Computed values

Within r²SCAN+rVV10, a CsAgO(101)/MgGeP$_2$(100) stack is found to have a work of separation per unit area of 0.81 J/m^2, a d$_{min}$ (film–substrate) of 1.76 angstrom and an interface dipole barrier of -2.08 eV.
Zr-terminated Zr$_2$SnC(0001) (211 MAX structure) covered by TiN(001) was studied in r²SCAN+rVV10, where its interface separation energy equals 3.11 J/m^2, its work of adhesion (capped at twice the metal surface energy) equals 3.11 J/m^2, its contact angle equals 42 degrees and its metal–substrate distance equals 2.38 angstrom.
a CoSi$_2$(111)/GeS(100) stack was studied in r²SCAN+rVV10 (remark: this method failed a lab check: work of separation), where its work of separation per unit area equals 0.70 J/m^2.
Within r²SCAN+rVV10, Pnma Pt2Ge3(001) on R-3m LaCuO2(01-12) (remark: this method failed a lab check: work of separation) is found to have a work of separation per unit area of 1.01 J/m^2.
a cubic CdS(110)/K$_3$Sb(0001) stack was studied in r²SCAN+rVV10, where its work of separation per unit area equals 0.61 J/m^2, its d$_{min}$ (film–substrate) equals 2.78 angstrom and its interface dipole barrier equals 2.03 eV.
a Mo(110)/Sm$_2$O$_2$Te(103) stack was studied in r²SCAN+rVV10 (remark: this method failed a lab check: work of separation), where its work of separation per unit area equals 1.86 J/m^2.
Within r²SCAN+rVV10, Pm-3m PaIr3(100) on I41/amd Mg2NF(001) (remark: this method failed a lab check: work of separation) is found to have a work of separation per unit area of 2.44 J/m^2.
Within r²SCAN+rVV10, an AlAs(110)/CrN(100) stack is found to have a work of separation per unit area of 1.02 J/m^2, a d$_{min}$ (film–substrate) of 1.94 angstrom and an interface dipole barrier of 1.03 eV.